{"formula": "antipolar orthorhombic (Pbca) ZrO2 with Y on 12.5% of the cation sites and W on 6.25% of the cation sites", "case": "stress-free, one quasi-random Zr26Y4W2O64 cell", "xc": "r²SCAN+rVV10", "CN_eff(O)": 3.3, "mean bond length around O [angstrom]": 2.135}
{"formula": "non-polar orthorhombic (Pbcn) HfO2 with La on 3.12% of the cation sites and P on 3.12% of the cation sites", "case": "stress-free, one quasi-random Hf30LaPO64 cell", "xc": "r²SCAN+rVV10", "CN_eff(O)": 2.7, "mean bond length around O [angstrom]": 2.043}
{"formula": "(Ge, Sn):ZrO2, antipolar orthorhombic Pbca, Ge/(all cations) = 3.12%, Sn/(all cations) = 3.12%", "case": "fully relaxed, single Zr30GeSnO64 SQS", "xc": "r²SCAN+rVV10", "CN_eff(O)": 3.4, "mean bond length around O [angstrom]": 2.137}
{"formula": "polar orthorhombic (Pca21) Hf0.5Zr0.5O2 with Ca on 6.25% of the cation sites and compensating vacancies on 3.12% of the O sites", "case": "in-plane lattice fixed to the polar phase's (001) plane at -2% biaxial strain, most stable orientation of this phase, one Hf15Zr15Ca2O62 special quasirandom structure", "xc": "r²SCAN+rVV10", "CN_eff(O)": 3.3, "mean bond length around O [angstrom]": 2.132}
{"formula": "P42/nmc tetragonal HfO2 containing 12.5% yttrium and 6.25% tungsten on the metal sites", "case": "fully relaxed, single Hf26Y4W2O64 SQS", "xc": "r²SCAN+rVV10", "remark": "the tetragonal cell is distorted, and is tetragonal only on average", "CN_eff(O)": 3.2, "mean bond length around O [angstrom]": 2.123}
{"formula": "polar orthorhombic (Pca21) Hf0.5Zr0.5O2 with K on 6.25% of the cation sites and compensating vacancies on 4.69% of the O sites", "case": "fully relaxed, single Hf15Zr15K2O61 SQS", "xc": "r²SCAN+rVV10", "remark": "a more distorted form of the stress-free polar phase is lower", "CN_eff(O)": 3.2, "mean bond length around O [angstrom]": 2.129}
{"formula": "polar orthorhombic (Pca21) Hf0.5Zr0.5O2 with Be on 3.12% of the cation sites and compensating vacancies on 1.56% of the O sites", "case": "clamped to the polar phase's (111) plane at 0% biaxial strain, in its own lowest orientation, one quasi-random Zr16Hf15BeO63 cell", "xc": "r²SCAN+rVV10", "CN_eff(O)": 3.2, "mean bond length around O [angstrom]": 2.106}